According to r²SCAN, LaYAuSi3 in Fmmm (remark: metallic, and in good metals electrons carry most of the heat) has a ratio of bulk modulus to shear modulus of 1.59, a longitudinal sound velocity vL of 5.33 km s⁻¹, a transverse acoustic velocity of 3.11 km s⁻¹, a vm of 3.45 km s⁻¹, a Debye characteristic temperature of 372 K and a minimum lattice contribution to the thermal conductivity of 0.84 W m-1 K-1.